DFT results

Formula & Space group & System & Theory & Cell length a [Å] & b lattice parameter [Å] & Cell parameter along the c axis [Å] & Crystal density [g/cm³] & Mean nearest-neighbour (NN) spacing [Å] & Minimum first-shell coordination distance d_min of Cd [Å] \\
\hline
Cd₂LaNaP₄Zn₂ & Pm & under uniaxial strain of +2% in the [010] direction & DFT (PBEsol) & 6.965 & 4.240 & 7.117 & 5.067 & 2.589 & 2.535 \\